Simulation summary

Crystal & Symmetry & Case & Theory & me* [m_0] \\
\hline
Sr2Nb2O7 & Cmc21 & -1% uniaxial strain along [100] & r2SCAN & 1.13 \\
BeZn3Se4 & P-43m, no. 215 & under uniaxial strain of -1.5% in the [001] direction & HSE06 & 0.16 \\